Computed values

LAK on r²SCAN geometries run on a-InGaZnO₄ cooled at a rate of 270 × 10¹² K/s, Ga atom (bonded to 4 O; 3.68 Å from the defect) at an O vacancy holding one H (charge -1; as H on metal; the missing O was bonded to 2 In and 1 Zn; nearest metals In at 1.9 Å, In at 2.0 Å, In at 2.6 Å, Ga at 3.2 Å and Ga at 3.3 Å) (remark: such values missed their lab check; a learned potential made the glass; metals trap two of the electrons, and in HSE06 such forms are almost never as stable as charge +1; includes a lasting rearrangement of the glass; the sign means little, as η is near 1) finished: quadrupole coupling C_Q of ⁷¹Ga = 16.7 MHz